Within r2SCAN, orthorhombic CoTe₅ (Cmmm, #65) is found to have a formation energy per atom of 0.1 eV atom⁻¹.